Simulation summary

Q: What does r2SCAN give for AgZn2GaSe4 (Pm)?
A: The vibrational free energy (50 K) is 25 meV/atom, the vibrational free energy (100 K) is 19 meV/atom, the vibrational free energy (200 K) is -5 meV/atom, the vibrational free energy (298 K) is -41 meV/atom, the vibrational free energy (600 K) is -193 meV/atom and the vibrational free energy (1000 K) is -455 meV/atom.

Task: estimate the r2SCAN result for Ba(BrO3)2 (C2/c).
Answer: vibrational free energy (50 K) 61 meV/atom, vibrational free energy (100 K) 58 meV/atom, vibrational free energy (200 K) 43 meV/atom, vibrational free energy (298 K) 19 meV/atom, vibrational free energy (600 K) -89 meV/atom and vibrational free energy (1000 K) -287 meV/atom